{"compound": "surface reaction Al(CH3)2_ads → Al(CH3)_ads + CH3_ads at the Al-terminated (001) surface of θ-CuAl2", "method": "harmonic transition-state theory on r2SCAN+rVV10//rev-vdW-DF2", "remark": "the same calculation in rev-vdW-DF2 missed its lab check on barriers", "log10 of the forward rate constant in s⁻¹ (200 °C)": 11.3, "log10 of the forward rate constant in s⁻¹ (300 °C)": 11.6, "log10 of the forward rate constant in s⁻¹ (400 °C)": 11.8, "log10 of the backward rate constant in s⁻¹ (300 °C, per site at unit coverages)": 9.4}
{"compound": "adsorbed SiBrI on the silicon-terminated (210) surface of HfSi (indexed with b < c < a)", "method": "rev-vdW-DF2", "remark": "this method missed its lab check", "formation energy (against HBr(g), SiH4(g), HI(g) and H2(g)) [eV]": -3.21}
{"compound": "solid Al2(C5H12N2)(Me)4", "system": "molecular solid, P2/c, 2 f.u. per primitive cell", "method": "rev-vdW-DF2", "remark": "this method missed its lab check on differences between like compounds; probably too high, as the crystal has no thermal expansion or disorder", "sublimation entropy at 298 K and 1 bar [J/(mol K)]": 214}
{"compound": "α-cristobalite SiO2(101) slab with single (Q3) silanols at a coverage of 4.9 nm⁻²", "system": "O atom (in ClH3MoO3; bonded to H and Mo; accepting an H bond from O; one of 2 alike) of the adsorbed product of the step O-MoCl2(OH)2* + H2O → O-MoCl(OH)3* + HCl (earlier: MoCl5 binds at O-H and loses Cl as HCl, then H2O replaces the grafted group's Cl with OH, releasing HCl (twice)), areal coverage of 0.61 per square nanometer", "method": "r2SCAN+rVV10", "remark": "the product may have lower forms", "bond length O-H [Å]": 0.96, "bond length O-Mo [Å]": 1.94, "hydrogen-bond length from H to its acceptor (accepted from O) [Å]": 1.68, "height above the adsorbate-free surface's top heavy atom [Å]": 1.1}
{"compound": "vtms adsorbed on Cu(111)", "system": "vtms: vinyltrimethylsilane, SiC5H12", "method": "rev-vdW-DF2", "remark": "this method missed its lab check on binding energies", "harmonic free energy of adsorption at 10 Pa (200 °C) [eV]": 0.71, "harmonic free energy of adsorption at 10 Pa (300 °C) [eV]": 0.98, "harmonic free energy of adsorption at 10 Pa (400 °C) [eV]": 1.24}
{"compound": "bare Si(100), with buckled dimers (p(2×2))", "system": "Si atom (bonded to O and 3 C) of intact adsorbed SiMe3(OMe), coverage 0.85 per nm²", "method": "r2SCAN ΔSCF on r2SCAN+rVV10 geometries", "remark": "not checked against measurements; at best metastable, as a reacted form is lower", "core-level Si 2p3/2 binding-energy shift (relative to Si bonded to O and 3 C in gaseous SiMe3(OMe)) [eV]": 0.77, "initial-state part of the Si 2p3/2 shift (relative to Si bonded to O and 3 C in gaseous SiMe3(OMe)) [eV]": 2.24, "final-state (screening) part of the Si 2p3/2 shift (relative to Si bonded to O and 3 C in gaseous SiMe3(OMe)) [eV]": -1.47}
{"compound": "fluorinated wurtzite ZnO(10-10), with 11.9 F per nm²", "system": "reaction Zn(py)* + 2 F* → Zn vacancy + ZnF2(py)(g) (py = pyridine) at a top Zn atom (originally bonded to 4 F and 1 O), 1.34 nm² cell", "method": "HSE06-D3(BJ)//r2SCAN+rVV10", "remark": "not checked against measurements; a state may be metastable; the surface is metastable, as it has a lower form", "desorption energy of the etch product [eV]": 2.59}
{"compound": "ring-C5 adsorbed on Ir(111)", "system": "ring-C5: a ring of bare carbon atoms", "method": "RPBE//rev-vdW-DF2", "remark": "the same calculation in rev-vdW-DF2 missed its lab check", "formation energy (against CH4(g) and H2(g)) [eV]": 11.84}
{"compound": "trimolybdenum silicide (Mo3Si)", "space_group": "Pm-3n", "system": "O at an interstitial site (O(i)), alternative low-energy configuration, O coordinated to 1 Si and 3 Mo, 1.25 Å from the closest Si site of the defect-free lattice", "method": "DFT-r2SCAN", "remark": "rough, from a coarse k-mesh", "relaxation volume [Å³]": 9.5}
{"compound": "zinc-blende gallium arsenide", "space_group": "F-43m", "system": "Cu on the Ga site adjacent to a vacancy on the As sublattice (Cu(Ga)–V(As)), lowest-energy configuration for each charge state", "method": "DFT-r2SCAN", "lowest principal value of the elastic dipole (positive if it expands the crystal) (charge +1, Fermi level at the valence band top) [eV]": 2.5, "middle principal value of the elastic dipole (positive if it expands the crystal) (charge +1, Fermi level at the valence band top) [eV]": 7.6, "highest principal value of the elastic dipole (positive if it expands the crystal) (charge +1, Fermi level at the valence band top) [eV]": 7.6}
{"compound": "In–Ta pair (neutral atoms, isolated)", "system": "lowest state found, referenced to the free atoms", "method": "scalar-relativistic Hartree-Fock", "remark": "not checked against measurements; lacks spin-orbit coupling, which matters here", "interaction energy (1.8 Å apart) [eV]": 11.89, "interaction energy (2 Å apart) [eV]": 5.179, "interaction energy (2.2 Å apart) [eV]": 1.853, "interaction energy (2.4 Å apart) [eV]": 0.317, "interaction energy (2.6 Å apart) [eV]": -0.309}
{"compound": "Sc3PbC", "space_group": "Pm-3m", "system": "r2SCAN-relaxed structure", "method": "r2SCAN + spin-orbit coupling", "ballistic conductance per area (across the (001) plane) [×10¹⁵ S/m²]": 0.391, "ballistic conductance per area (across the (110) plane) [×10¹⁵ S/m²]": 0.359, "ballistic conductance per area (across the (111) plane) [×10¹⁵ S/m²]": 0.359}
{"compound": "ZrAuGa", "space_group": "P-6m2", "system": "r2SCAN-relaxed structure", "method": "DFT-PBEsol", "product ρλ of resistivity and mean free path (constant mean free path, along a) [×10⁻¹⁶ Ω m²]": 36.6, "product ρλ of resistivity and mean free path (constant mean free path, along c) [×10⁻¹⁶ Ω m²]": 32.1, "product ρλ of resistivity and mean free path (constant mean free path, from the conductivity's mean over directions) [×10⁻¹⁶ Ω m²]": 35.0}
{"compound": "BC on Rh(211)", "method": "RPBE//rev-vdW-DF2", "remark": "the same calculation in rev-vdW-DF2 missed its lab check", "formation energy (against BH3(g), CH4(g) and H2(g)) [eV]": 0.27}
{"compound": "aqueous acid attack by H3O⁺ on cluster-modeled SiO2 (Si(OSiH3)(OH)2-OSiH3) with hydrolytic Si-O bond rupture", "system": "microsolvated by 3 extra waters, 1 mol/L etchant, associative route, not the most favorable path found", "method": "ωB97M-V/SMD//B3LYP-D4", "remark": "this method missed its lab check; probably too high, as the hydronium must stay beside the bond", "Gibbs energy barrier at 25 °C (largest rise from the reactants or any minimum reached first) [kJ/mol]": 88.1}
{"compound": "Si-N bond scission by aqueous HF in Si(OH)3-NHSiF3 (a model cluster for Si3N4)", "system": "plus 3 explicit H2O, etchant conc. 1 M, proceeding associatively", "method": "ωB97M-V/SMD//B3LYP-D4", "remark": "this method missed its lab check; ωB97M-V's Si-N barriers are far below those from measured etch rates", "gas-phase electronic part of the Gibbs energy barrier at 25 °C [kJ/mol]": -6.4, "continuum solvation part of the Gibbs energy barrier at 25 °C [kJ/mol]": -6.1, "zero-point part of the Gibbs energy barrier at 25 °C [kJ/mol]": 12.7, "thermal enthalpy part of the Gibbs energy barrier at 25 °C [kJ/mol]": -3.7, "entropic (-TΔS) part of the Gibbs energy barrier at 25 °C [kJ/mol]": 60.0}